We ran LC-ωPBE-D3(BJ)/SMD//B3LYP-D4 on aqueous-phase Si–H hydrolysis of SiH2(OH)-H by H2O (neat H₂O, 3 added explicit H₂O, direct route other than the lowest-lying one located, no intermediate adduct) (remark: this method missed its lab check) and found that its activation free energy at 25 °C (largest rise from the reactants or any earlier minimum) is 109.1 kJ/mol.